Relaxed structures from a DFT study of Cu substituting for Ru at the coincidence interface of RuAl(110) with O-terminated α-quartz SiO2(0001)

They can include metastable forms and reference structures, such as a clean host or a free molecule. Learned potentials proposed many of the starting structures, and made any amorphous part.

A periodic cell (Al66CuO72Ru65Si30), relaxed in r2SCAN with the first 38 atoms held:
234
Lattice="0 8.4365 0 -14.9137 0 0 -0.4803 -0.4658 24.4985" pbc="T T T"
Si -7.204 1.386 21.048
Si -12.244 1.448 21.085
Si -4.684 5.603 21.059
Si -9.737 5.685 21.062
Si -2.287 1.564 21.209
Si -14.626 5.866 21.15
O -5.94 1.934 21.897
O -3.353 5.96 21.913
O -13.342 0.714 22.037
O -10.944 1.733 22.004
O -10.786 4.905 22.041
O -5.75 5.009 22.131
O -13.321 6.007 22.081
O -8.534 6.11 22.073
O -8.107 0.61 22.187
O -1.005 1.626 22.215
O -3.445 1.168 22.319
O -0.766 5.387 22.341
Al -2.356 5.418 23.339
Al -5.171 1.172 23.378
Al -14.395 1.254 23.397
Ru -10.044 3.383 23.498
Ru -6.549 3.363 23.513
Al -11.093 0.989 23.643
Al -8.234 5.227 23.639
Al -11.251 5.661 23.627
Ru -9.485 7.542 23.556
Ru -12.856 7.611 23.581
Ru -3.693 7.573 23.608
Al -8.305 1.555 23.715
Ru -0.801 3.388 23.709
Al -14.129 5.356 23.68
Ru -6.838 7.683 23.672
Al -2.236 1.227 23.808
Ru -3.743 3.349 23.796
Al -5.337 5.646 23.759
Ru -0.823 7.485 23.801
Ru -12.723 3.238 23.884
Ru -6.246 1.716 1.101
Ru -12.247 1.818 1.052
Ru -3.244 5.911 1.111
Ru -9.246 5.958 1.14
Ru -0.344 6.01 1.145
Ru -9.265 1.729 1.183
Ru -0.245 1.703 1.196
Ru -3.34 1.762 1.184
Al -7.769 3.843 1.166
Al -4.847 3.868 1.246
Ru -12.218 5.928 1.179
Ru -6.304 5.967 1.179
Al -10.739 8.051 1.158
Al -4.76 8.055 1.203
Al -1.743 3.821 1.291
Al -13.818 3.896 1.323
Al -10.638 3.876 1.314
Al -13.648 8.063 1.26
Al -7.787 8.068 1.262
Al -1.867 8.106 1.272
Al -13.688 1.729 3.313
Al -10.763 1.744 3.31
Al -7.74 1.721 3.289
Al -4.821 1.742 3.3
Al -1.792 1.728 3.293
Ru -12.232 3.846 3.341
Ru -9.225 3.826 3.347
Ru -3.292 3.835 3.312
Ru -6.295 3.859 3.294
Al -10.722 5.941 3.316
Al -4.755 5.948 3.268
Al -13.729 5.958 3.31
Al -7.797 5.967 3.308
Al -1.803 5.956 3.307
Ru -12.202 8.053 3.313
Ru -9.275 8.071 3.321
Ru -6.268 8.052 3.32
Ru -3.303 8.068 3.314
Ru -0.298 8.061 3.299
Ru -0.308 3.84 3.372
Ru -6.273 1.735 5.425
Ru -3.297 1.734 5.387
Ru -0.284 1.74 5.41
Al -10.775 3.834 5.427
Al -7.722 3.844 5.43
Al -4.793 3.849 5.394
Al -1.822 3.842 5.436
Ru -0.314 5.943 5.418
Ru -6.264 5.959 5.391
Ru -3.28 5.961 5.405
Al -13.75 8.048 5.385
Al -7.793 8.065 5.424
Al -4.773 8.067 5.42
Al -1.766 8.068 5.404
Ru -12.245 1.709 5.458
Ru -9.256 1.745 5.456
Al -13.682 3.844 5.46
Ru -9.257 5.933 5.464
Ru -12.227 5.957 5.452
Al -10.731 8.059 5.46
Al -1.804 1.745 7.435
Al -10.788 1.714 7.532
Al -7.744 1.714 7.53
Al -4.746 1.751 7.531
Ru -0.298 3.837 7.508
Ru -3.341 3.86 7.511
Al -13.764 5.919 7.495
Al -10.749 5.95 7.548
Al -7.719 5.984 7.477
Al -4.763 5.975 7.459
Ru -6.274 8.086 7.505
Ru -3.228 8.072 7.487
Al -13.726 1.758 7.576
Ru -9.219 3.838 7.579
Ru -6.297 3.838 7.595
Al -1.79 5.967 7.561
Ru -12.305 8.047 7.57
Ru -0.257 8.062 7.553
Ru -12.145 3.835 7.698
Ru -9.316 8.06 7.675
Al -4.7 8.205 9.426
Al -1.833 3.984 9.455
Ru -9.286 1.671 9.608
Al -13.905 3.795 9.617
Ru -12.355 5.912 9.643
Ru -9.139 6.031 9.608
Ru -6.211 5.953 9.597
Al -1.779 7.969 9.64
Ru -0.438 1.713 9.686
Ru -6.219 1.791 9.716
Ru -3.112 1.783 9.745
Al -4.739 3.828 9.684
Ru -7.866 3.885 9.693
Cu -13.734 8.066 9.742
Al -7.54 8.099 9.665
Ru -10.436 3.885 9.816
Ru -0.263 5.933 9.8
Ru -3.406 6.019 9.755
Ru -11.067 8.043 9.757
Ru -12.271 1.713 9.858
Ru -9.306 7.895 11.423
Al -7.798 1.862 11.525
Ru -12.202 3.59 11.467
Al -10.835 5.912 11.596
Al -4.876 6.735 11.605
Al -4.665 1.577 11.698
Al -1.431 2.629 11.748
Al -1.939 5.689 11.711
Al -7.583 5.937 11.746
Al -14.082 1.111 11.763
Al -13.609 6.23 11.923
Al -10.488 1.825 11.977
O -4.648 -0.025 12.648
O -2.242 4.007 12.656
O -7.636 4.585 12.836
O -14.471 8.032 12.771
O -8.91 2.395 12.896
O -13.486 4.614 12.874
O -11.98 6.658 12.908
O -6.293 6.71 12.874
O -14.897 2.386 12.976
O -10.429 0.374 13.071
O -4.51 2.669 13.051
O -1.81 6.668 13.136
Si -3.456 3.628 13.744
Si -8.41 3.647 13.831
Si -0.813 7.694 13.817
Si -5.716 7.917 13.805
Si -14.044 3.483 13.891
Si -11.252 7.716 13.926
O -1.664 0.55 14.332
O -6.802 0.566 14.295
O -4.179 4.961 14.307
O -9.66 4.39 14.555
O -12.917 2.674 14.748
O -12.358 0.089 14.78
O -14.969 4.327 14.912
O -10.245 6.932 14.93
O -2.713 2.891 14.977
O -7.445 3.024 14.98
O -15.026 7.016 15.111
O -4.977 7.314 15.102
Si -2.102 1.523 15.556
Si -7.076 1.573 15.567
Si -9.685 5.596 15.646
Si -4.485 5.858 15.622
Si -12.339 1.449 15.653
Si -14.657 5.629 15.826
O -10.828 1.738 16.158
O -13.092 5.687 16.215
O -8.185 5.832 16.21
O -5.719 1.688 16.422
O -0.784 1.887 16.401
O -3.11 6.042 16.44
O -8.299 1.023 16.473
O -3.195 0.87 16.555
O -5.636 5.221 16.569
O -10.632 5.167 16.882
O -13.254 1.185 16.953
Si -9.698 1.307 17.248
O -0.611 5.461 17.166
Si -7.068 5.414 17.315
Si -4.551 1.144 17.393
Si -12.11 5.425 17.47
Si -14.725 1.379 17.572
Si -2.145 5.552 17.63
O -10.111 -0.057 18.025
O -4.983 -0.245 18.078
O -7.47 4.047 18.085
O -2.59 4.09 18.123
O -0.375 -0.006 18.177
O -9.556 2.509 18.316
O -12.617 4.118 18.271
O -6.988 6.588 18.425
O -12.1 6.702 18.459
O -4.331 2.223 18.58
O -14.664 2.487 18.742
O -2.198 6.612 18.849
Si -8.566 3.482 19.149
Si -6.023 7.634 19.181
Si -11.095 7.764 19.16
Si -3.533 3.443 19.251
Si -13.642 3.558 19.385
Si -1.231 7.785 19.38
O -6.887 0.397 19.811
O -11.96 0.532 19.789
O -4.527 4.556 19.835
O -9.348 4.718 19.82
O -14.525 4.758 19.999
O -2.176 0.45 20.069
O -7.912 2.66 20.363
O -10.298 7.035 20.357
O -5.217 6.968 20.395
O -2.61 2.96 20.496
O -15.123 7.243 20.501
O -12.823 2.869 20.579

A periodic cell (Al66CuO72Ru65Si30), relaxed in r2SCAN with the first 38 atoms held:
234
Lattice="0 8.4365 0 -14.9137 0 0 -0.4803 -0.4658 24.4985" pbc="T T T"
Si -7.204 1.386 21.048
Si -12.244 1.448 21.085
Si -4.684 5.603 21.059
Si -9.737 5.685 21.062
Si -2.287 1.564 21.209
Si -14.626 5.866 21.15
O -5.94 1.934 21.897
O -3.353 5.96 21.913
O -13.342 0.714 22.037
O -10.944 1.733 22.004
O -10.786 4.905 22.041
O -5.75 5.009 22.131
O -13.321 6.007 22.081
O -8.534 6.11 22.073
O -8.107 0.61 22.187
O -1.005 1.626 22.215
O -3.445 1.168 22.319
O -0.766 5.387 22.341
Al -2.356 5.418 23.339
Al -5.171 1.172 23.378
Al -14.395 1.254 23.397
Ru -10.044 3.383 23.498
Ru -6.549 3.363 23.513
Al -11.093 0.989 23.643
Al -8.234 5.227 23.639
Al -11.251 5.661 23.627
Ru -9.485 7.542 23.556
Ru -12.856 7.611 23.581
Ru -3.693 7.573 23.608
Al -8.305 1.555 23.715
Ru -0.801 3.388 23.709
Al -14.129 5.356 23.68
Ru -6.838 7.683 23.672
Al -2.236 1.227 23.808
Ru -3.743 3.349 23.796
Al -5.337 5.646 23.759
Ru -0.823 7.485 23.801
Ru -12.723 3.238 23.884
Ru -6.244 1.72 1.103
Ru -12.247 1.818 1.056
Ru -3.242 5.912 1.112
Ru -9.247 5.96 1.14
Ru -0.343 6.01 1.144
Ru -9.265 1.729 1.183
Ru -0.244 1.705 1.196
Ru -3.337 1.763 1.184
Al -7.773 3.844 1.161
Al -4.842 3.869 1.243
Ru -12.219 5.93 1.181
Ru -6.303 5.966 1.179
Al -10.743 8.052 1.158
Al -4.758 8.057 1.195
Al -1.742 3.822 1.297
Al -13.811 3.897 1.329
Al -10.643 3.878 1.315
Al -13.652 8.063 1.261
Al -7.781 8.069 1.257
Al -1.862 8.107 1.277
Al -13.689 1.731 3.318
Al -10.762 1.743 3.31
Al -7.736 1.72 3.284
Al -4.817 1.746 3.302
Al -1.791 1.73 3.294
Ru -9.226 3.828 3.347
Ru -3.298 3.837 3.315
Ru -6.294 3.859 3.288
Al -10.724 5.945 3.317
Al -4.754 5.947 3.268
Al -13.727 5.958 3.319
Al -7.794 5.97 3.301
Al -1.8 5.956 3.309
Ru -12.208 8.055 3.313
Ru -9.268 8.072 3.307
Ru -6.258 8.054 3.316
Ru -3.309 8.068 3.312
Ru -0.294 8.061 3.305
Ru -12.224 3.848 3.358
Ru -0.302 3.841 3.375
Ru -9.249 1.744 5.441
Ru -6.271 1.734 5.418
Ru -3.298 1.741 5.39
Ru -0.286 1.736 5.418
Al -7.723 3.848 5.412
Al -1.821 3.844 5.427
Al -4.808 3.852 5.406
Ru -6.265 5.967 5.384
Ru -3.282 5.96 5.403
Ru -0.313 5.95 5.432
Al -13.754 8.049 5.403
Al -10.706 8.06 5.416
Al -7.787 8.066 5.412
Al -4.77 8.071 5.426
Al -1.78 8.072 5.392
Ru -12.237 1.705 5.468
Al -13.682 3.846 5.469
Al -10.75 3.836 5.475
Ru -9.253 5.936 5.451
Ru -12.222 5.961 5.472
Al -1.808 1.748 7.446
Al -10.77 1.738 7.532
Al -7.743 1.71 7.516
Al -4.752 1.752 7.532
Ru -0.315 3.842 7.511
Ru -3.335 3.862 7.499
Al -13.769 5.919 7.518
Al -7.739 5.987 7.48
Al -4.766 5.973 7.456
Ru -12.267 8.05 7.547
Ru -6.282 8.079 7.499
Ru -3.224 8.073 7.495
Al -13.743 1.757 7.568
Ru -9.182 3.838 7.581
Ru -6.307 3.842 7.556
Al -10.737 5.923 7.556
Al -1.8 5.968 7.564
Ru -9.332 8.066 7.636
Ru -0.266 8.065 7.595
Ru -12.187 3.822 7.718
Al -4.731 8.204 9.425
Al -1.863 3.974 9.455
Ru -9.278 1.719 9.601
Al -13.959 3.817 9.623
Ru -9.178 5.962 9.611
Ru -6.215 5.955 9.587
Al -7.588 8.074 9.648
Ru -0.425 1.714 9.679
Ru -6.244 1.783 9.714
Ru -3.13 1.781 9.745
Al -4.746 3.82 9.65
Ru -12.342 5.841 9.676
Ru -13.582 8.026 9.687
Ru -10.972 8.046 9.724
Al -1.799 7.994 9.674
Ru -12.301 1.777 9.845
Ru -10.373 3.858 9.845
Cu -7.743 3.863 9.772
Ru -3.409 6.023 9.76
Ru -0.299 5.954 9.797
Ru -12.212 3.633 11.431
Al -7.804 1.808 11.539
Ru -9.295 7.918 11.475
Al -10.82 5.962 11.617
Al -4.902 6.735 11.601
Al -4.691 1.588 11.694
Al -1.449 2.621 11.741
Al -1.967 5.678 11.725
Al -7.607 5.955 11.731
Al -14.085 1.087 11.768
Al -13.616 6.272 11.936
Al -10.501 1.844 11.97
O -4.657 -0.018 12.642
O -2.258 4.001 12.659
O -7.642 4.619 12.838
O -14.486 8.019 12.804
O -8.916 2.422 12.878
O -13.51 4.632 12.872
O -11.983 6.664 12.927
O -6.313 6.732 12.866
O -14.906 2.381 12.964
O -10.46 0.408 13.081
O -4.531 2.672 13.053
O -1.832 6.666 13.144
Si -3.474 3.626 13.747
Si -8.413 3.669 13.819
Si -0.837 7.684 13.839
Si -5.724 7.928 13.801
Si -14.056 3.486 13.877
Si -11.259 7.731 13.938
O -1.679 0.548 14.346
O -6.809 0.579 14.292
O -4.191 4.965 14.306
O -9.667 4.406 14.548
O -12.923 2.675 14.728
O -12.37 0.089 14.798
O -14.981 4.314 14.912
O -10.24 6.953 14.936
O -2.733 2.89 14.981
O -7.455 3.035 14.97
O -15.061 7.002 15.134
O -4.986 7.319 15.096
Si -2.121 1.526 15.565
Si -7.088 1.586 15.563
Si -9.691 5.607 15.643
Si -4.493 5.864 15.621
Si -12.352 1.461 15.652
Si -14.673 5.613 15.833
O -10.843 1.751 16.161
O -13.108 5.683 16.217
O -8.192 5.838 16.214
O -5.735 1.7 16.425
O -0.807 1.895 16.415
O -3.118 6.046 16.439
O -8.313 1.035 16.465
O -3.215 0.871 16.559
O -5.644 5.228 16.57
O -10.642 5.173 16.874
O -13.271 1.206 16.951
Si -9.711 1.312 17.246
O -0.622 5.435 17.175
Si -7.076 5.413 17.316
Si -4.57 1.145 17.395
Si -12.12 5.424 17.468
Si -14.74 1.384 17.577
Si -2.158 5.546 17.631
O -10.123 -0.057 18.016
O -5.005 -0.249 18.068
O -7.479 4.041 18.077
O -2.615 4.085 18.117
O -0.381 -0.008 18.175
O -9.565 2.505 18.324
O -12.624 4.114 18.267
O -6.999 6.576 18.438
O -12.107 6.699 18.462
O -4.346 2.213 18.592
O -14.674 2.484 18.754
O -2.203 6.607 18.849
Si -8.57 3.479 19.149
Si -6.032 7.628 19.183
Si -11.1 7.762 19.158
Si -3.545 3.437 19.253
Si -13.645 3.556 19.386
Si -1.235 7.781 19.379
O -6.893 0.392 19.814
O -11.961 0.53 19.79
O -4.535 4.551 19.839
O -9.348 4.717 19.822
O -14.524 4.757 20.001
O -2.178 0.447 20.07
O -7.908 2.661 20.361
O -10.297 7.033 20.352
O -5.213 6.969 20.392
O -2.613 2.958 20.494
O -15.125 7.241 20.5
O -12.821 2.869 20.578

A periodic cell (Al66CuO72Ru65Si30), relaxed in r2SCAN with the first 38 atoms held:
234
Lattice="0 8.4365 0 -14.9137 0 0 -0.4803 -0.4658 24.4985" pbc="T T T"
Si -7.204 1.386 21.048
Si -12.244 1.448 21.085
Si -4.684 5.603 21.059
Si -9.737 5.685 21.062
Si -2.287 1.564 21.209
Si -14.626 5.866 21.15
O -5.94 1.934 21.897
O -3.353 5.96 21.913
O -13.342 0.714 22.037
O -10.944 1.733 22.004
O -10.786 4.905 22.041
O -5.75 5.009 22.131
O -13.321 6.007 22.081
O -8.534 6.11 22.073
O -8.107 0.61 22.187
O -1.005 1.626 22.215
O -3.445 1.168 22.319
O -0.766 5.387 22.341
Al -2.356 5.418 23.339
Al -5.171 1.172 23.378
Al -14.395 1.254 23.397
Ru -10.044 3.383 23.498
Ru -6.549 3.363 23.513
Al -11.093 0.989 23.643
Al -8.234 5.227 23.639
Al -11.251 5.661 23.627
Ru -9.485 7.542 23.556
Ru -12.856 7.611 23.581
Ru -3.693 7.573 23.608
Al -8.305 1.555 23.715
Ru -0.801 3.388 23.709
Al -14.129 5.356 23.68
Ru -6.838 7.683 23.672
Al -2.236 1.227 23.808
Ru -3.743 3.349 23.796
Al -5.337 5.646 23.759
Ru -0.823 7.485 23.801
Ru -12.723 3.238 23.884
Ru -6.244 1.719 1.103
Ru -12.246 1.817 1.054
Ru -3.241 5.912 1.111
Ru -9.245 5.961 1.141
Ru -0.343 6.013 1.145
Ru -9.264 1.729 1.183
Ru -0.243 1.703 1.196
Ru -3.337 1.763 1.184
Al -7.769 3.844 1.164
Al -4.845 3.87 1.245
Ru -12.217 5.93 1.18
Ru -6.302 5.967 1.18
Al -10.741 8.051 1.161
Al -4.759 8.056 1.199
Al -1.739 3.822 1.292
Al -13.816 3.898 1.323
Al -10.637 3.878 1.313
Al -13.648 8.063 1.26
Al -7.779 8.069 1.258
Al -1.863 8.107 1.276
Al -13.688 1.734 3.321
Al -10.755 1.744 3.312
Al -7.738 1.722 3.291
Al -4.813 1.747 3.302
Al -1.788 1.731 3.296
Ru -12.228 3.848 3.342
Ru -9.22 3.829 3.343
Ru -3.289 3.839 3.308
Ru -6.293 3.86 3.291
Al -10.72 5.946 3.319
Al -4.753 5.948 3.272
Al -13.724 5.959 3.318
Al -7.791 5.969 3.307
Al -1.797 5.96 3.311
Ru -12.206 8.058 3.314
Ru -9.264 8.071 3.311
Ru -6.26 8.056 3.321
Ru -3.307 8.07 3.311
Ru -0.29 8.064 3.302
Ru -0.302 3.844 3.372
Ru -6.263 1.739 5.421
Ru -3.291 1.742 5.392
Ru -0.284 1.74 5.423
Al -10.768 3.845 5.427
Al -7.719 3.848 5.427
Al -1.82 3.847 5.431
Al -4.786 3.855 5.383
Ru -6.261 5.962 5.397
Ru -3.276 5.965 5.404
Ru -0.308 5.955 5.434
Al -13.75 8.055 5.404
Al -10.698 8.064 5.42
Al -7.786 8.072 5.418
Al -4.766 8.07 5.428
Al -1.777 8.075 5.384
Ru -12.233 1.707 5.466
Ru -9.251 1.762 5.458
Al -13.678 3.85 5.458
Ru -9.246 5.932 5.46
Ru -12.222 5.972 5.468
Al -10.768 1.728 7.547
Al -7.738 1.712 7.507
Al -4.737 1.746 7.53
Al -1.802 1.762 7.46
Ru -3.346 3.867 7.507
Ru -0.302 3.851 7.508
Al -13.752 5.923 7.522
Al -10.731 5.946 7.548
Al -7.728 5.989 7.483
Al -4.758 5.989 7.465
Ru -6.275 8.094 7.515
Ru -3.207 8.079 7.494
Al -13.728 1.767 7.556
Ru -9.216 3.834 7.597
Ru -6.284 3.829 7.579
Al -1.795 5.966 7.562
Ru -12.265 8.055 7.557
Ru -9.317 8.073 7.644
Ru -0.267 8.07 7.587
Ru -12.148 3.826 7.697
Al -4.7 8.199 9.427
Al -1.843 3.97 9.451
Cu -9.272 1.603 9.553
Al -13.922 3.844 9.613
Ru -6.222 5.941 9.592
Ru -9.156 5.994 9.611
Ru -0.379 1.728 9.668
Ru -6.23 1.787 9.719
Al -4.734 3.838 9.687
Ru -7.811 3.859 9.68
Ru -12.29 5.86 9.665
Ru -13.601 8.04 9.685
Al -1.783 8.017 9.681
Al -7.583 8.076 9.655
Ru -12.279 1.793 9.833
Ru -3.133 1.789 9.759
Ru -3.391 6.027 9.76
Ru -0.285 5.968 9.786
Ru -10.988 8.07 9.758
Ru -10.419 3.86 9.854
Al -7.861 1.871 11.483
Ru -12.225 3.593 11.477
Ru -9.319 7.945 11.463
Al -10.808 5.932 11.617
Al -4.88 6.724 11.6
Al -4.646 1.571 11.708
Al -1.484 2.585 11.723
Al -1.955 5.668 11.723
Al -7.602 5.96 11.734
Al -14.071 1.099 11.775
Al -13.602 6.264 11.918
Al -10.554 1.835 12.004
O -2.26 3.992 12.648
O -4.652 -0.026 12.652
O -8.958 2.435 12.846
O -7.672 4.622 12.837
O -14.471 8.022 12.801
O -13.537 4.629 12.862
O -11.968 6.64 12.933
O -6.297 6.711 12.86
O -14.926 2.372 12.958
O -10.462 0.4 13.101
O -4.543 2.673 13.058
O -1.807 6.653 13.14
Si -3.472 3.622 13.742
Si -8.441 3.661 13.811
Si -0.819 7.679 13.836
Si -5.725 7.913 13.8
Si -14.074 3.476 13.87
Si -11.26 7.714 13.948
O -1.675 0.534 14.346
O -6.819 0.554 14.289
O -4.183 4.962 14.307
O -9.684 4.394 14.557
O -12.942 2.661 14.724
O -12.372 0.073 14.807
O -7.473 3.011 14.941
O -14.987 4.308 14.914
O -10.235 6.943 14.944
O -2.729 2.88 14.97
O -15.043 6.999 15.132
O -4.99 7.309 15.099
Si -2.121 1.517 15.559
Si -7.098 1.57 15.552
Si -4.489 5.857 15.623
Si -12.361 1.453 15.65
Si -9.69 5.597 15.653
Si -14.668 5.606 15.832
O -10.851 1.751 16.158
O -13.101 5.665 16.215
O -8.186 5.821 16.21
O -5.745 1.694 16.413
O -0.812 1.889 16.415
O -3.114 6.045 16.44
O -8.322 1.028 16.459
O -3.222 0.868 16.55
O -5.638 5.216 16.572
O -10.637 5.172 16.889
O -13.275 1.201 16.953
Si -9.718 1.311 17.242
O -0.618 5.438 17.175
Si -7.071 5.406 17.317
Si -4.577 1.147 17.386
Si -12.119 5.42 17.473
Si -14.743 1.382 17.577
Si -2.154 5.545 17.631
O -10.128 -0.056 18.015
O -5.006 -0.245 18.067
O -7.474 4.037 18.082
O -2.61 4.085 18.117
O -0.383 -0.009 18.178
O -9.565 2.507 18.317
O -12.62 4.112 18.275
O -6.996 6.576 18.432
O -12.113 6.7 18.46
O -4.352 2.221 18.578
O -14.676 2.486 18.752
O -2.202 6.605 18.851
Si -8.571 3.477 19.148
Si -3.547 3.437 19.248
Si -6.032 7.628 19.181
Si -11.103 7.761 19.157
Si -13.648 3.555 19.388
Si -1.237 7.78 19.382
O -6.894 0.391 19.814
O -11.963 0.531 19.789
O -4.534 4.552 19.838
O -9.348 4.716 19.822
O -14.527 4.757 20.001
O -2.18 0.445 20.073
O -10.299 7.031 20.349
O -7.914 2.657 20.361
O -5.214 6.968 20.39
O -2.617 2.955 20.489
O -15.125 7.242 20.502
O -12.827 2.868 20.582

A slab (Al66CuO72Ru65Si30, net moment 0.9 μB), relaxed in r2SCAN with the first 38 atoms held:
234
Lattice="0 8.4365 0 -14.9137 0 0 0 0 36.77" pbc="T T F"
Si -7.204 1.386 15.148
Si -12.244 1.448 15.185
Si -4.684 5.603 15.159
Si -9.737 5.685 15.162
Si -14.626 5.866 15.25
Si -2.287 1.564 15.309
O -5.94 1.934 15.997
O -3.353 5.96 16.013
O -13.342 0.714 16.137
O -10.944 1.733 16.104
O -10.786 4.905 16.141
O -5.75 5.009 16.231
O -13.321 6.007 16.181
O -8.534 6.11 16.173
O -8.107 0.61 16.287
O -1.005 1.626 16.315
O -3.445 1.168 16.419
O -0.766 5.387 16.441
Al -2.356 5.418 17.439
Al -5.171 1.172 17.478
Al -14.395 1.254 17.497
Ru -10.044 3.383 17.598
Ru -6.549 3.363 17.613
Al -11.093 0.989 17.743
Al -8.234 5.227 17.739
Al -11.251 5.661 17.727
Ru -9.485 7.542 17.656
Ru -12.856 7.611 17.681
Ru -3.693 7.573 17.708
Al -8.305 1.555 17.815
Ru -0.801 3.388 17.809
Al -14.129 5.356 17.78
Ru -6.838 7.683 17.772
Al -2.236 1.227 17.909
Ru -3.743 3.349 17.896
Al -5.337 5.646 17.859
Ru -0.823 7.485 17.901
Ru -12.723 3.238 17.984
O -13.851 2.838 6.516
O -3.941 2.789 6.521
O -1.363 6.989 6.505
O -8.908 2.719 6.586
O -11.407 6.955 6.597
O -6.418 6.985 6.591
O -14.807 1.983 7.496
O -4.862 2.013 7.596
O -12.311 6.102 7.625
O -2.321 6.218 7.551
O -9.785 1.904 7.669
O -7.321 6.194 7.672
Si -13.894 3.189 8.094
Si -8.886 3.175 8.137
Si -3.904 3.239 8.073
Si -6.385 7.44 8.142
Si -1.37 7.438 8.057
Si -11.424 7.354 8.165
O -2.024 0.367 8.549
O -9.603 4.503 8.647
O -4.53 4.609 8.582
O -12.161 0.229 8.694
O -7.047 0.357 8.652
O -14.597 4.506 8.654
O -2.671 2.877 9.045
O -12.681 2.799 9.082
O -7.621 2.885 9.1
O -10.178 7.028 9.141
O -5.138 7.108 9.112
O -0.158 7.074 9.058
Si -2.125 1.498 9.686
Si -14.579 5.692 9.74
Si -4.608 5.717 9.746
Si -12.166 1.429 9.769
Si -7.103 1.506 9.776
Si -9.632 5.644 9.783
O -10.678 1.66 10.346
O -13.098 5.896 10.348
O -0.686 1.807 10.356
O -8.163 5.869 10.413
O -3.164 5.987 10.425
O -5.652 1.75 10.451
O -3.145 0.978 10.83
O -8.156 1.051 10.916
O -5.642 5.191 10.875
O -13.168 1.053 10.992
O -10.643 5.183 10.965
O -0.664 5.325 10.96
Si -4.581 1.187 11.531
Si -9.639 1.252 11.516
Si -7.1 5.387 11.538
Si -14.644 1.339 11.579
Si -12.116 5.461 11.56
Si -2.138 5.508 11.582
O -5.074 8.215 12.143
O -0.334 0.001 12.245
O -7.546 3.987 12.212
O -2.606 4.081 12.176
O -10.071 8.3 12.213
O -12.646 4.135 12.306
O -9.653 2.457 12.591
O -12.093 6.668 12.631
O -4.419 2.252 12.74
O -14.619 2.487 12.719
O -7.03 6.535 12.671
O -2.111 6.603 12.781
Si -8.616 3.459 13.312
Si -3.534 3.455 13.337
Si -6.039 7.633 13.307
Si -11.106 7.739 13.32
Si -13.642 3.555 13.438
Si -1.216 7.783 13.425
O -6.902 0.408 13.913
O -11.974 0.524 13.895
O -4.506 4.581 13.928
O -9.375 4.741 13.912
O -14.522 4.74 14.098
O -2.161 0.431 14.164
O -7.92 2.687 14.529
O -5.181 6.995 14.503
O -10.321 7.053 14.541
O -12.827 2.853 14.633
O -2.597 2.951 14.567
O -0.221 7.22 14.565
Ru -12.732 1.354 19.649
Ru -6.72 1.25 19.701
Ru -3.725 5.443 19.712
Ru -9.725 5.492 19.737
Ru -0.83 5.543 19.742
Ru -0.732 1.233 19.795
Ru -9.741 1.26 19.776
Ru -3.824 1.293 19.782
Al -8.247 3.376 19.76
Al -5.328 3.402 19.849
Ru -12.699 5.442 19.761
Ru -6.783 5.498 19.777
Al -11.221 7.583 19.753
Al -5.24 7.585 19.802
Al -14.317 3.424 19.931
Al -11.105 3.403 19.915
Al -2.227 3.352 19.895
Al -14.136 7.594 19.855
Al -8.261 7.6 19.857
Al -2.347 7.639 19.879
Al -8.217 1.248 21.874
Al -14.182 1.266 21.916
Al -11.239 1.279 21.893
Al -5.292 1.277 21.91
Al -2.283 1.258 21.893
Ru -12.71 3.381 21.93
Ru -9.694 3.366 21.945
Ru -6.783 3.384 21.896
Ru -3.777 3.369 21.916
Al -14.215 5.491 21.895
Al -11.204 5.477 21.9
Al -8.26 5.505 21.902
Al -5.248 5.476 21.872
Al -2.291 5.492 21.912
Ru -12.691 7.592 21.896
Ru -9.748 7.603 21.909
Ru -6.741 7.588 21.921
Ru -3.792 7.596 21.92
Ru -0.78 7.594 21.91
Ru -0.795 3.374 21.974
Ru -12.714 1.244 24.033
Ru -9.726 1.284 24.02
Ru -6.76 1.268 24.021
Ru -3.772 1.265 24.008
Ru -0.789 1.264 24.012
Al -14.162 3.374 24.042
Al -11.237 3.375 24.034
Al -5.291 3.373 24
Al -2.299 3.376 24.036
Ru -12.719 5.504 24.025
Ru -9.729 5.467 24.033
Ru -6.746 5.485 24.007
Ru -3.781 5.487 24.012
Ru -0.786 5.485 24.013
Al -14.223 7.593 24.016
Al -11.209 7.593 24.022
Al -8.264 7.592 24.024
Al -5.255 7.597 24.038
Al -2.269 7.591 24.019
Al -8.219 3.379 24.053
Al -8.241 1.237 26.092
Al -14.236 1.286 26.095
Al -11.211 1.27 26.057
Al -5.251 1.26 26.115
Al -2.278 1.257 26.105
Ru -3.824 3.376 26.092
Ru -0.76 3.376 26.11
Al -14.231 5.463 26.095
Al -11.222 5.48 26.058
Al -8.231 5.515 26.087
Al -5.256 5.492 26.118
Al -2.279 5.493 26.107
Ru -6.746 7.595 26.126
Ru -3.732 7.593 26.133
Ru -6.812 3.375 26.203
Ru -12.769 7.594 26.237
Ru -9.826 7.591 26.234
Ru -0.738 7.593 26.201
Ru -12.63 3.372 26.266
Ru -9.689 3.378 26.265
Al -2.309 3.375 27.985
Ru -12.702 1.346 28.133
Ru -12.704 5.404 28.135
Al -5.223 7.595 28.149
Ru -9.76 1.168 28.179
Ru -6.75 1.276 28.231
Al -14.338 3.374 28.249
Al -5.254 3.376 28.183
Ru -6.752 5.477 28.233
Ru -9.759 5.582 28.176
Al -8.128 7.595 28.197
Ru -3.741 1.27 28.329
Ru -0.813 1.256 28.284
Ru -3.743 5.48 28.332
Ru -0.813 5.493 28.285
Al -2.255 7.592 28.257
Ru -14.098 7.594 28.435
Ru -11.488 7.593 28.41
Ru -10.966 3.377 28.515
Ru -8.361 3.374 28.458
Al -5.294 1.238 30.132
Al -5.297 5.514 30.133
Al -14.136 1.193 30.162
Al -11.265 1.232 30.224
Al -8.296 1.422 30.16
Al -2.23 1.975 30.22
Ru -12.752 3.372 30.212
Al -2.23 4.771 30.22
Al -8.299 5.32 30.161
Al -11.264 5.516 30.224
Al -14.137 5.551 30.162
Cu -9.697 7.592 30.178
